First-principles data

Al9Ir3Y2 (No. 63) by r²SCAN -> nearest neighbours (Ir–Al) 2.55 Å, nearest neighbours (Y–Al) 3.04 Å
Al2ZnV (No. 119) by r²SCAN -> nearest neighbours (V–Al) 2.62 Å, nearest neighbours (Zn–Al) 2.62 Å
La4O4Se3 (Amm2) by r²SCAN -> nearest neighbours (La–O) 2.35 Å, nearest neighbours (Se–Se) 2.49 Å
Y4Sb3S (No. 65) by r2SCAN+rVV10 -> nearest neighbours (Y–S) 2.94 Å, nearest neighbours (Y–Sb) 3.02 Å
YFe3Si2 (P6/mmm) by r²SCAN -> nearest neighbours (Fe–Si) 2.40 Å, nearest neighbours (Y–Si) 2.96 Å
PuBa2Cs2O6 (No. 12) by r2SCAN+U -> nearest neighbours (Pu–O) 2.09 Å, nearest neighbours (Ba–O) 2.65 Å, nearest neighbours (Cs–O) 3.01 Å
BiRhBaAs (No. 129) by r2SCAN+rVV10 -> nearest neighbours (Rh–As) 2.49 Å, nearest neighbours (Bi–Bi) 3.09 Å, nearest neighbours (Ba–As) 3.48 Å
Zr4AuN3 (No. 194) by r²SCAN -> nearest neighbours (Zr–N) 2.27 Å, nearest neighbours (Au–Zr) 2.95 Å